Simulation summary

Within DFT-HSE06, CuBiSrS2Se (Cmcm, orthorhombic) is found to have a computed bandgap energy of 2.20 eV.

The (11-20) surface of MgBeZn2Te4 (P3m1) (4.2 Å film) was studied in DFT-r2SCAN, where its electron affinity χ equals 2.70 eV.